Simulation summary

Task: estimate the DFT-r2SCAN result for the (10$\bar{1}$1) β-LaSc$_3$B$_4$O$_{12}$ surface (R32) (outermost layer O, subsurface O and Sc, from the bulk band edges).
Answer: electron affinity (EA) 2.07 eV

Task: estimate the DFT-HSE06 result for the (1 0 0) CeSr$_2$O$_4$ surface (Pbam) (outermost layer O, subsurface O and Sr, from the bulk band edges).
Answer: electron affinity (EA) 1.97 eV

Q: What does DFT-r2SCAN give for the (101) surface of Ga2GeSe (I-42d) (ending in half a plane of Ga over Se, from the bulk band edges)?
A: The electron affinity (EA) is 4.13 eV.

Q: What does DFT-r2SCAN give for the (11$\bar{2}$0) ZnMgSeS surface (R3m) (outermost layer ZnMgSeS, subsurface ZnMgSeS, from the bulk band edges)?
A: The electron affinity (EA) is 3.56 eV.

Task: estimate the DFT-HSE06 result for the (1 0 1) Mg$_2$BaF$_6$ surface (P4/mmm) (outermost layer half a layer of F, subsurface F and MgF, from the bulk band edges).
Answer: electron affinity (EA) 0.30 eV

Task: estimate the DFT-r2SCAN result for the (110) surface of ZnBeGe2N4 (I-4) (ending in N over BeGe, from the bulk band edges).
Answer: electron affinity (EA) 3.72 eV

Q: What does DFT-HSE06 give for the (1 0 0) LaSe$_2$ surface (P2$_1$/c) (outermost layer Se, subsurface La, from the bulk band edges)?
A: The electron affinity (EA) is 4.75 eV.

Task: estimate the r2SCAN+rVV10 result for the (3 0 $\bar{1}$) CdHgTe$_2$ surface (Cm) (outermost layer half a layer of CdHgTe2, subsurface CdHgTe2, from the bulk band edges).
Answer: electron affinity (EA) 5.05 eV

Q: What does DFT-HSE06 give for the (10-10) surface of α-AlF3 (R-3c) (ending in F over AlF, from the bulk band edges)?
A: The electron affinity (EA) is 2.60 eV.

Task: estimate the DFT-HSE06 result for the (110) surface of Hg2ZnS3 (Cmc21) (ending in HgS over HgS, from the bulk band edges).
Answer: electron affinity (EA) 4.83 eV

Task: estimate the r2SCAN+rVV10 result for the (1 0 0) C$_{16}$H$_{12}$CdCl$_2$N$_4$O$_2$ surface (C2/c) (outermost layer Cl, subsurface Cd, from the bulk band edges).
Answer: electron affinity (EA) 4.45 eV

Task: estimate the DFT-HSE06 result for the (100) surface of BaMo3O10 (P21/c) (ending in 2 O over O, from the bulk band edges).
Answer: electron affinity (EA) 4.61 eV

Task: estimate the DFT-HSE06 result for the (1 0 0) melilite-type ZnBa$_2$Ge$_2$O$_7$ surface (outermost layer O, subsurface Ba, from the bulk band edges).
Answer: electron affinity (EA) 2.56 eV

Task: estimate the DFT-HSE06 result for the (0 1 0) CuLaCaSe$_2$S surface (Cmcm) (outermost layer Ca, subsurface 2 Se, from the bulk band edges).
Answer: electron affinity (EA) 2.53 eV

Q: What does DFT-r2SCAN give for the (0 0 1) C54 Al$_2$Ru surface (outermost layer Al2Ru, subsurface Al2Ru, from the bulk band edges)?
A: The electron affinity (EA) is 3.94 eV.

Q: What does DFT-HSE06 give for the (0 1 0) Nb$_2$Bi$_4$O$_{11}$ surface (P$\bar{1}$) (outermost layer BiO, subsurface O, from the bulk band edges)?
A: The electron affinity (EA) is 2.72 eV.